{"compound": "ScAsS4", "space_group": "I-4", "method": "PBEsol", "remark": "doubtful: it relaxed to a cell whose proportions differ from the given one's by over 8%", "hole conductivity effective mass (directional harmonic mean) [mₑ]": 1.034}
{"compound": "SnGe9Si2", "space_group": "P-4m2, #115", "system": "neutral Ge on the Sn site, 48-atom cell, from the pure elements", "method": "PET-MAD-S 1.6 (machine-learned potential)", "E_form [eV]": -0.19}
{"compound": "AlHfNbO6", "space_group": "P42nm, #102", "system": "N dopant on an O site (site 1 of 3), 8.33% N", "method": "PBEsol+SOC", "remark": "doubtful", "theoretical largest Eg near the Fermi energy [eV]": 1.199}
{"compound": "PtAuAgZn", "space_group": "P4mm, #99", "system": "Ni dopant on a Pt site, 1 in 8", "method": "HSE06", "substitution energy [eV]": 0.95}
{"compound": "CdZn3S2Te2", "space_group": "Pm", "system": "neutral Zn-on-S antisite (next to 1 Cd and 3 Zn), 32-atom cell", "method": "r2SCAN", "mean outward relaxation of the nearest neighbours around the defect [Å]": 0.069, "maximum displacement of a host atom from its unrelaxed position [Å]": 0.647}
{"compound": "Mo2SeTe3", "space_group": "P2/m, #10", "system": "2D form, 4 layers", "method": "MS-PBEl", "theoretical electronic band gap [eV]": 0.83}
{"compound": "TaCu5", "system": "(101) slab, about 10 Å thick ({301} on the underlying tetragonal axes), with Ag for the outermost Cu", "method": "HSE06", "theoretical electronic band gap [eV]": 0.00}
{"compound": "Se", "space_group": "P212121, #19", "system": "neutral vacancy (site 1 of 4), 32-atom cell, from the pure elements", "method": "PBEsol+D3", "remark": "doubtful: it includes the strain energy of another functional's geometry", "E_form [eV]": 0.48}
{"compound": "Ba2In", "space_group": "Pnma, #62", "system": "(100) facet, 7.8 Å film", "method": "PBEsol", "work function [eV]": 2.33}
{"compound": "Ga2SeS", "space_group": "Imm2, #44", "system": "2D form, 1 layer", "method": "r2SCAN+D3(BJ)", "cleavage energy Ecl [J/m²]": 0.26}
{"compound": "KNa2P", "space_group": "Fm-3m, #225", "system": "(110) facet, 10.1 Å film", "method": "SCAN+rVV10", "ionization energy [eV]": 2.69}
{"compound": "CaLaCuTe3", "space_group": "P21/m, #11", "system": "(010) facet, 8.6 Å film", "method": "HSEsol", "CBM depth below vacuum [eV]": 3.19}
{"compound": "PtS", "space_group": "P42/mmc", "system": "neutral Pt vacancy, under +1.5% of biaxial strain in the (001) plane, 32-atom cell", "method": "PBEsol", "mean outward relaxation of the nearest neighbours around the defect [Å]": 0.008, "maximum displacement of a host atom from its unrelaxed position [Å]": 0.138}
{"compound": "reidite (ZrSiO4)", "system": "Fe dopant on a Si site, 1 in 8", "method": "r2SCAN", "total spin magnetic moment of the cell [Bohr magnetons]": 4, "largest single-site spin moment (m_max) [Bohr magnetons]": 3.068}
{"compound": "Co2CuAl2", "space_group": "I4/mmm, #139", "system": "(110) facet, 8.0 Å film", "method": "rMS-RPBEl", "work function [eV]": 4.47}
{"compound": "TaMnFeSn", "space_group": "F-43m, #216", "method": "r2SCAN+rVV10", "hole conductivity effective mass (directional harmonic mean) [mₑ]": 0.518}